Computed values

a-Ga2O3, O atom (bonded to 3 Ga at 1.87 to 1.91 Å) (the lower in coupling of 2 such), pristine structure from quench run 7
functional: LAK on r²SCAN geometries
remark: such values missed their lab check; a learned potential made the glass
oxygen-17 quadrupolar coupling C_Q: 5.88 MHz